Calculated properties

DFT (PBEsol) predicts that zirconium tantalum carbide (ZrTaC$_2$) (space group P3m1) has a density of 10.44 g cm⁻³, a mean nearest-neighbor separation of 2.258 Å, an a-axis lattice constant of 3.214 Å and a length of lattice vector c of 15.80 Å.
DFT-LDA predicts that yttrium scandium indium nitride (YSc$_2$In$_3$N$_6$) (space group C2) (remark: doubtful: it includes the strain energy of another functional's geometry) has a ΔE$_f$ of -1.13 eV per atom.